Calculated properties

the reaction CH3N(CH)CH2* → CH3NCH2* + CH* on Pt(111) by harmonic transition-state theory on r²SCAN+rVV10//rev-vdW-DF2 (remark: the same calculation in rev-vdW-DF2 missed its lab check on barriers) -> log10(k$_{f}$/s⁻¹) at 200 °C 0.4, log10(k$_{f}$/s⁻¹) at 300 °C 2.6, log10(k$_{f}$/s⁻¹) at 400 °C 4.1, lg(k$_{rev}$/s⁻¹) at 300 °C, site-normalised, unit coverages -0.4
monoclinic ZrO$_{2}$ [P2$_{1}$/c], Zr interstitial, overall spin moment 0 μB when the defect charge is +2, 1 μB when it is +1 by r²SCAN (remark: a lower electronic state was found; the host also self-traps holes; such values missed their lab check) -> free-to-bound emission linewidth at 0 K (hole capture in charge state +1) 0.45 eV
otherwise H-terminated 4H-SiC(0001) with bilayer steps, reaction SiH3* + H* → SiH2* + H2(g) (elimination from an adsorbed fragment; the group's H leaves with the other site's H) at an atom of a step's edge and a top atom bonded to it (C-SiH3 and Si-H), surface cell area 2.62 nm² by ωB97M-V//r²SCAN+rVV10 (remark: not checked against measurements) -> ΔE‡ (from the start of the path) 3.45 eV, reverse reaction barrier relative to the adsorbed product state 1.43 eV
single In adatom at an A step (with a square microfacet) of Pd(111) by transition-state theory on PBEsol (remark: the same calculation in r2SCAN+rVV10 missed its lab check on barriers) -> rate constant k(25 °C) per path for descent of the step by hopping 440000 s⁻¹, rate constant k(100 °C) per path for descent of the step by hopping 8.9e+06 s⁻¹, rate constant k(250 °C) per path for descent of the step by hopping 2.7e+08 s⁻¹, rate constant k(400 °C) per path for descent of the step by hopping 1.8e+09 s⁻¹